With r2SCAN meta-GGA, we obtain for Au7Sb3 (space group Immm, No. 71) a states at Fermi level with spin-orbit coupling of 0.39 per eV per atom. With HSE06 hybrid DFT, we obtain for Al5P3Se3 (space group Pmm2, No. 25) a calculated least direct gap of 1.75 eV and a calculated band gap with spin-orbit coupling of 1.67 eV. With r2SCAN meta-GGA, we obtain for NbRhPt14 (space group P4/mmm) a resistivity times mean free path along worst axis of 8.60 ×10⁻¹⁶ Ω m² and a spin polarisation of current of -1 %. Calculations on Ba3PdIn (space group C2/m, No. 12) with r2SCAN meta-GGA yield a bulk modulus of 19 GPa. Calculations on K2TiSi3O9 (space group P63/m, No. 176) with r2SCAN shifted to the HSE06 gap yield a refractive index at long wavelengths of 1.69, an electronic permittivity of 2.87, a refractive index at 589 nm of 1.72, a birefringence at long wavelengths of 0.044, a birefringence at 589 nm of 0.049 and a Abbe number of 39. With r2SCAN meta-GGA, we obtain for Mg2In3Bi (space group P-1, No. 2) a nearest neighbours (Mg–Bi) of 2.96 Å, a nearest neighbours (In–In) of 2.98 Å and a nearest neighbours (Mg–In) of 3.01 Å. Calculations on K3Sr2PuO6 (space group C2/m, No. 12) with r2SCAN meta-GGA yield a formation energy of -2.59 eV per atom. With r2SCAN meta-GGA, we obtain for Ti2MnPt (space group P4/mmm, No. 123) a quadrupole coupling size (Mn) of 8.92 MHz and a highest NQR line (Mn) of 2.68 MHz. With r2SCAN meta-GGA, we obtain for Sc5Pd2 (space group Ibam, No. 72) an electrons per atom (filled shells, Sc 3d) of 1.8, a band centre from the Fermi level (filled shells, Sc 3d) of -1.39 eV, an electrons per atom (filled shells, Pd 4d) of 9.2 and a band centre from the Fermi level (filled shells, Pd 4d) of -3.69 eV. With r2SCAN shifted to the HSE06 gap, we obtain for Sr3P3O10Cl (space group Pnma, No. 62) an onset of direct absorption at 1 per μm of 7.37 eV, a calculated onset above band gap of 0.33 eV, an onset of direct absorption at 10 per μm of 8.70 eV, a direct absorption at 589 nm of 0.00 per μm and an efficiency of an ideal solar cell 0.5 μm thick by direct absorption of 0.0 %. Calculations on NaLi2RhH6 (space group P-3m1, No. 164) with r2SCAN shifted to the HSE06 gap yield a refractive index at long wavelengths of 1.76, an electronic permittivity of 3.10, a refractive index at 589 nm of 1.80, a birefringence at long wavelengths of 0.059, a birefringence at 589 nm of 0.070 and a Abbe number of 26. With r2SCAN+rVV10, we obtain for CsH (space group Cmcm, No. 63) a distance to the next valence band of 0.00 eV. With r2SCAN meta-GGA, we obtain for Y2Zn (space group I4/mmm, No. 139) a net magnetic moment of 0.00 μB per atom. With r2SCAN meta-GGA, we obtain for FrTaF6 (space group R-3, No. 148) a mean Bader basin volume (Fr) of 40.6 Å³, a mean Bader basin volume (Ta) of 8.6 Å³ and a mean Bader basin volume (F) of 17.1 Å³. Calculations on La2YRhO6 (space group P21/c, No. 14) with r2SCAN meta-GGA yield a mean Bader charge (La) of 2.13 e, a mean Bader charge (Y) of 2.15 e, a mean Bader charge (Rh) of 1.35 e and a mean Bader charge (O) of -1.29 e. With r2SCAN+rVV10, we obtain for CuAlGeTe4 (space group I-4) a shear modulus of 23.8 GPa, a Young's modulus of 59.3 GPa, a Poisson ratio of 0.25, a density of 5.49 g/cm³, a hydrostatic bulk modulus of 39.4 GPa and a universal anisotropy index of 0.66.